At the a mean-field microkinetic model on r2SCAN+rVV10//rev-vdW-DF2 (worse than guessing on published processes) level, thermal ALD of Ru on Ru(0001) using Ru(tmm)(CO)<sub>3</sub> and CH<sub>3</sub>OH (doses: 10 Pa for 2 s then 100 Pa for 10 s, with 5 s purges, tmm: trimethylenemethane) (remark: this model missed its lab check; the model has no sink for the precursor's carbon, so any that stays limits growth; unlimited, CVD-like growth from an endless supply of gas, with solid C favoured; the precursor alone deposits more if its residues can form a compound) shows a net Ru growth per cycle (400 °C) of 0.21 atoms/nm².

At the a mean-field microkinetic model on rev-vdW-DF2 (worse than guessing on published processes) level, thermal ALD of RuSi on Ru/Si-terminated CsCl-type RuSi(110) from Ru(C6H6)(chd), then SiH4, then H2 (doses: 10 Pa for 2 s then 100 Pa for 10 s then 100 Pa for 10 s, with 5 s purges, chd: 1,3-cyclohexadiene) (remark: this model missed its lab check; growth from the precursor alone may be false; the model has no sink for the precursor's carbon, so any that stays limits growth; no growth of RuSi, with solid SiC favoured; that may be false, as this functional puts deposition too far uphill) shows a net Ru growth per cycle (100 °C) of 0.00 atoms/nm², a net Si growth per cycle (100 °C) of 0.00 atoms/nm², a net Ru growth per cycle (200 °C) of 0.00 atoms/nm², a net Si growth per cycle (200 °C) of 0.00 atoms/nm², a net Ru growth per cycle (300 °C) of 0.0053 atoms/nm² and a net Si growth per cycle (300 °C) of 0.0080 atoms/nm².